At the r2SCAN level, Cs1 Rb1 S2 [#26] (remark: doubtful: two programs disagree under PBEsol) shows a cell parameter along the b axis of 5.782 Å. At the HSE06 level, O2 Te1 [#19] shows a calculated band gap Eg of 4.2 eV. As measured, O2 Te1 (amorphous) has an optical gap of 3.44 eV. According to r2SCAN, Cu1 Mo1 Ni2 [#25] has a λep of 0.826 and an average distance an electron travels between collisions at room temperature of 2.628 nm. At the r2SCAN level, Ga6P2As3Sb [P-4m2] (+3% biaxial strain in the (001) plane) shows a lowest zone-centre optic mode frequency (negative when imaginary) of 52.73 cm⁻¹.